Simulation summary

Crystal  Space group  Functional  Result
manganese tin selenide MnSn4Se5  I4, No. 79  hybrid DFT (HSE06)  total magnetic moment per atom 0.5 Bohr magnetons per atom
Ti2NbSb  P4/mmm  DFT (PBEsol)  density of states N(E) averaged over approximately E_F ± 0.2 eV 0.794 states/eV per atom; Fermi-surface average of v_F 3.159 10⁵ m/s; Hill shear modulus 72.84 GPa; Young's modulus (Voigt–Reuss–Hill average) 186.2 GPa; C11 216.1 GPa; C12 110.6 GPa